Calculated properties

r2SCAN+rVV10 run on Mg(η5-C5H5)2 on clean molybdenum (110), coverage 0.89 × 10¹⁴ cm⁻², molecular state (remark: this method missed its lab check; partly dissociated, with a bond stretched by over 18%) finished: E_slab+ads − E_slab − E_ads,free = -3.43 eV
r2SCAN+rVV10 run on F-terminated bixbyite In2O3(111) (3.4 F nm⁻²), ligand transfer F* + GaCl3 → Cl* + GaFCl2, which hands Cl to a top In atom (originally bonded to 3 O and 3 F), 1.78 nm² supercell (remark: this method missed its lab check on barriers; a higher saddle may lie on the way; the reagent may bind far more strongly at the surface's O) finished: activation energy from the adsorbed state = 1.29 eV
HSE06 on r2SCAN+rVV10 geometries run on Zn-Zr co-doped wurtzite GaN with 16.7% Zn and 16.7% Zr on the cation sites, (0001)-oriented film at 0% biaxial strain, single Ga32Zn8Zr8N48 special quasirandom structure, lowest unconstrained polarization-switching path found for 48 formula units (remark: not checked against measurements) finished: ferroelectric switching energy barrier = 82.7 meV per formula unit
HSE06-D3(BJ) on r2SCAN+rVV10 geometries run on bilayer of MoSiGeN4 (N-Ge-N-Mo-N-Si-N from the bottom) on WSi2N4 in AbBcBbA AcCbCcA stacking, site order bottom to top, uppercase = anion, coherently strained layers (remark: not checked against measurements; sensitive to the layer spacing, which this method didn't relax) finished: energy relative to AbBcBbA BaAcAaB stacking = 115.62 meV per unit cell
rev-vdW-DF2 run on *HCHO → *CH2 + *O on PF3*-precovered Ir(111), 2.9 PF3* nm⁻², supercell area of 1.03 nm² (remark: not checked against measurements; an adsorbed state may be short-lived) finished: reaction energy with each species adsorbed separately = -0.11 eV
RPBE//rev-vdW-DF2 run on surface step CH3N(CH)CH2CH(CH3)O* + O* → CH3N(C)CH2CH(CH3)O* + OH* on the (111) face of nickel (remark: not checked against measurements) finished: reaction energy with each species adsorbed separately = -0.54 eV
r2SCAN run on InAl3As4 [P-43m], Cr on In's site, an ordered alloy finished: nearest-neighbour Cr–As distance, charge state -2 = 2.52 Å, chromium displacement from the lattice site in the -2 charge state = 0.01 Å
r2SCAN-D4/SMD//B3LYP-D4 run on aqueous reaction Si(NH2)3-NH2 + OH⁻ (Si–N scission, SiN_x cluster model), A-type (associative) path, +1 explicit H2O, 1 M etchant (remark: this method missed its lab check; a structure keeps a stray imaginary mode; with so few waters the separated reactants lie too high, so the etchant seems too reactive) finished: complexation free energy at 25 °C (reactant complex minus separated reactants) = 18.8 kJ mol⁻¹
non-spin-polarized r2SCAN+rVV10//rev-vdW-DF2 in VASP run on reaction Si3H8* + F* → SiH3SiH2SiH2* + HF* on C49-TiSi2(021) (remark: the same calculation in rev-vdW-DF2 missed its lab check; these minima needn't be the lowest) finished: forward reaction barrier relative to the local minimum directly before the TS = 1.215 eV, transition-state energy relative to the local minimum just after it on the reaction path = 1.662 eV
r2SCAN+rVV10 run on bilayer of GaSe-type In2SeTe (Se-In-In-Te from the bottom) in AbbA CbbC stacking, site letters run upward through the stack, cations lowercase and anions uppercase (remark: not checked against measurements) finished: vacuum-aligned VBM (upper-side vacuum as zero, at 0.15 of the Γ-to-K path) = -5.335 eV, fraction of the VBM state localized on layer 1 from the bottom = 60 %, fraction of the VBM state localized on layer 2 from the bottom = 40 %, conduction band edge at Γ with respect to the vacuum level above the slab = -4.139 eV, contribution of layer 1 from the bottom to the conduction band minimum = 33 %, contribution of layer 2 from the bottom to the conduction band minimum = 67 %
harmonic transition-state theory on RPBE//rev-vdW-DF2 run on surface reaction MoO2Cl2(a) → MoOCl2(a) + O(a) on the Si termination of Mo3Si(110) in the presence of 8.9 preadsorbed Si atoms per nm², supercell area of 1.35 nm² (remark: may be too fast, as any rise to the separated fragments isn't counted) finished: log10 of the probability of reaction per surface impingement from the gas at 300 °C = -1.1
rev-vdW-DF2 run on amorphous SiO2 with 4.1 OH/nm², band of the Si-O stretch of OH bonded to Si (the 3rd highest in wavenumber of 3 such; 2 modes per cell) at the reacting site after the step O-SiHCl2* + H2O → O-SiHCl(OH)* + HCl (earlier: SiHCl3 binds at O-H and loses Cl as HCl), 1.5 nm² surface cell (remark: one small patch, and a learned potential made the glass; the product may have lower forms) finished: ⟨d⟩ of the stretching bonds = 1.634 Å
transition-state theory on RPBE with PBEsol's prefactor run on one Mn adatom at the triangular-microfaceted B step of the Pd(111) surface (remark: the same calculation in r2SCAN+rVV10 missed its lab check on barriers; the slab's magnetism may be an artefact) finished: step-edge diffusion hop rate per path along the lower side of the step at 25 °C = 6.5e+07 s⁻¹, step-edge diffusion hop rate per path along the lower side of the step at 100 °C = 5.4e+08 s⁻¹, step-edge diffusion hop rate per path along the lower side of the step at 250 °C = 5.9e+09 s⁻¹, step-edge diffusion hop rate per path along the lower side of the step at 400 °C = 2.2e+10 s⁻¹
r2SCAN run on GaAs(100)-(2×2), ending in As-S pairs, recoil ejection of S from the surface, outward kick perpendicular to the surface on the S atom (2 S-Ga plus 1 S-As surface bonds, 0.35 Å below the top atom), 1.28 nm² supercell at 0 K finished: pre-kick mean S-Ga bond length to the surface = 2.44 Å, d(S–As) for the bond to the surface before the kick = 2.36 Å, q_Bader of the kicked S (before the kick) = -0.76 e, average net atomic charge (Bader) per As atom bonded to it before the recoil is applied = -0.10 e, average net atomic charge (Bader) per Ga atom bonded to it before the recoil is applied = 0.77 e
r2SCAN+rVV10 run on Pca21 ZrO2 with N replacing 3.12% of the anions and Cl replacing 3.12% of the anions, fully relaxed Zr32O60N2Cl2 supercell finished: average QTAIM atomic charge of Zr = 2.67 e, average QTAIM atomic charge of O = -1.34 e, average QTAIM atomic charge of N = -1.66 e, average QTAIM atomic charge of Cl = -0.70 e
LAK ΔSCF on r2SCAN geometries run on amorphous In-Ga oxide (In:Ga = 1:2), In atom (with a share of the trapped electrons; neighbours O at 2.06, 2.28, 2.43 and 2.48 Å; nearest metal Ga at 2.70 Å; 1.53 Å from the defect) at an O vacancy (charge 0; the missing O was bonded to 1 In and 2 Ga; nearest metals Ga at 1.5 Å, In at 1.5 Å, Ga at 2.5 Å, Ga at 3.3 Å and In at 3.4 Å) (remark: not checked against measurements; a learned potential made the glass) finished: E_B(In 3d) − ⟨E_B(In 3d, defect-free film)⟩ = -0.13 eV
RPBE run on P transport along the coincidence interface of Cu(111) with TaN(0001) of WC type, Ta-terminated, surface cell ratio 4:3, misorientation 30°, ε1 = -0.6% and ε2 = -0.6% in TaN (remark: the same calculation in r2SCAN missed its lab check; an idealized interface) finished: activation energy for diffusion along [-101] (including any defect formation energy) = 0.69 eV, activation energy for diffusion along [1-21] (including any defect formation energy) = 0.69 eV
HISS + one-dimensional multiphonon theory with HSE06 coupling run on IGZO [No. 10], aluminum–oxygen defect pair (Al_Ga–O_i), ordered-cation model, N↑ − N↓ equivalent to 1 μB at q = +1 and 0 μB at q = 0 (remark: such values missed their lab check badly, and real capture can be far faster) finished: hole capture cross-section σ_p at room temperature via direct multiphonon emission, defect charge q = 0 before capture = 7.5e-16 cm²
RPBE//rev-vdW-DF2 run on reaction Pt(CH3)3(Cp)* → Pt(CH2)(CH3)2(Cp)* + H* on Si-terminated PtSi(011) (axes b < a < c) precovered with 3.8 N(CH3)2 per nm², supercell area of 1.58 nm² (remark: it binds differently on the clean surface) finished: coverage-induced shift of the transition-state energy from its clean-surface value, both relative to the gas phase = 1.05 eV
r2SCAN ΔSCF on r2SCAN+rVV10 geometries run on amorphous Si2N2O with surface densities of 1.7 NH2, 3.4 OH and 3.4 NH per nm², surface Si atom (bonded to O and N, and to 2 O of the adsorbate; 1.6 Å below the adsorbate-free surface's top heavy atom) beside reacted RuO4 (turned into H2NO4Ru (with NH2 from the slab, on Si)), adsorbed at an areal density of 0.85/nm² (remark: its lab check passed, but had no case like this; one small patch, and a learned potential made the glass; the surface is metastable, as it has a lower form; other products may be lower) finished: Si 2p3/2 core-level shift excluding final-state screening, relative to the same line of the substrate = 0.26 eV
a mean-field microkinetic model on RPBE//rev-vdW-DF2 (worse than guessing on published processes) run on thermal cobaltocene/HCOOH process depositing Co on Co(0001), doses: 10 Pa for 2 s then 100 Pa for 10 s, with 5 s purges (remark: this model missed its lab check; the model has no sink for the precursor's carbon, so any that stays limits growth; saturation is unsure, as dense layers rebuild the surface; no growth of Co; that may be false, as this functional puts deposition too far uphill) finished: net GPC (Co, 100 °C) = 0.00 atoms/nm², net GPC (Co, 200 °C) = 0.00 atoms/nm², net GPC (Co, 300 °C) = 0.00 atoms/nm², net GPC (Co, 400 °C) = 0.00 atoms/nm²
r2SCAN ΔSCF on r2SCAN+rVV10 geometries run on hydroxyl-terminated hexagonal La2O3(0001) with a surface OH density of 10.0 nm⁻², C atom (bonded to 3 H and C; one of 2 alike) of intact adsorbed acetylacetone (enol), adsorbed at an areal density of 0.83/nm² (remark: its lab check passed, but had no case like this; one of several forms of this termination; the surface is metastable, as it has a lower form; at best metastable, as a reacted form is lower; a bond of the surface opens; a little less sure, as it converged slowly) finished: binding energy E_b of the carbon 1s level with respect to the vacuum level of the surface without adsorbates (calibrated to one measured line) = 288.63 eV
ωB97M-V/C-PCM//B3LYP-D4 run on aqueous Si–F bond cleavage in Si(OH)3-F by H2O with the assistance of H3PO4, 3 extra explicit H2O, [etchant] = 1 M, associative pathway (remark: this method missed its lab check) finished: Gibbs energy change from the separated reactants to the first intermediate (adduct) at 25 °C = 37.1 kJ mol⁻¹, Gibbs free energy change from the separated reactants to the product complex at 25 °C = 35.3 kJ mol⁻¹
r2SCAN run on V_O containing one H in amorphous In_4Sn_1Zn_1O_x, site mean (remark: a learned potential made the glass; not checked against measurements; leaves out levels buried in the valence band, so may be too shallow; some of its traps are shallow in r2SCAN, and may ionise in a larger cell) finished: filled KS defect level vs. CBM, q = -1 = 0.01 eV